Mn3W(PO4)6 (R3) / r2SCAN+U / total magnetic moment per atom: 0.09 μB per atom
tetragonal Ta₄NbGeB₂ (I4/mcm, No. 140) / DFT (r2SCAN) / shear modulus: 165 GPa / tensile modulus: 405 GPa
rhombohedral intermetallic Ag₂Al₅ (R3̄m, No. 166) / DFT (r2SCAN) / shear modulus: 34 GPa / tensile modulus: 91 GPa
tetragonal MgBeSe₂ (magnesium beryllium selenide) (I4̄2d, No. 122) / G0W0@r2SCAN, before the exciton / computed Eg (G0W0, no excitonic correction): 4.54 eV
monoclinic intermetallic Fe₈Co₂Cu (C2/m, No. 12) / DFT (r2SCAN) / compression modulus: 180 GPa
orthorhombic AgF₂ / DFT (r2SCAN) / total magnetic moment per atom: 0.00 μB per atom
orthorhombic TiNbB₂ (titanium niobium boride) (Amm2, No. 38) / DFT (r2SCAN) / heat of formation: -0.88 eV/atom
In5P3S3 (Pmm2) / r2SCAN+rVV10 / shear modulus: 18 GPa / tensile modulus: 46 GPa
orthorhombic intermetallic TaCuAl (Amm2, No. 38), (211) surface / DFT (r2SCAN) / surface energy: 2.49 J m-2
trigonal BaMg₂Sb₂ (barium magnesium antimonide) (P3̄m1, No. 164) / DFT (r2SCAN) / total magnetic moment per atom: 0.00 μB per atom
tetragonal FeTiSbO₆ (P4₂nm, No. 102) / r2SCAN+U / compression modulus: 215 GPa
triclinic Mg₄ZrN₄ (magnesium zirconium nitride) (P1̄, No. 2) / DFT (r2SCAN) / average volume per atom: 12.8 Å³/atom
LaIrO3 (Pnma) / HSE06, with r2SCAN's spin-orbit correction / computed band-gap energy (Eg) in the PV cell: 2.22 eV
orthorhombic intermetallic SrLaAu₃ (Cmcm, No. 63) / DFT (r2SCAN) / heat of formation: -0.85 eV/atom
wurtzite HgS / r2SCAN+rVV10 / shear modulus: 13 GPa / tensile modulus: 37 GPa
rhombohedral TlY(BO₃)₂ (R3̄, No. 148) / hybrid DFT (HSE06) / computed band gap: 4.03 eV